Formula & Case & Theory & Remark & ΔE_B(O 1s, initial state) with respect to the pristine-film O average [eV] & Initial-state O 1s core-level binding energy shift relative to the same atom in the defect-free structure [eV] \\
\hline
InGaZnO4 in a low-density amorphous state at 5.53 g/cm³ & O atom (bonded to 2 In and 1 Zn; 2.79 Å from the defect) at interstitial H (charge -1; as H on metal; nearest metals Ga at 1.7 Å, Zn at 1.8 Å, Zn at 2.1 Å, Zn at 3.3 Å and Ga at 3.7 Å) & r2SCAN & not checked against measurements; a learned potential made the glass; usually not the lowest form at this charge; includes a lasting rearrangement of the glass; without the cell's charged background, about 0.2 eV higher per unit of positive charge; with the core hole its sign may differ & -0.40 & -0.27 \\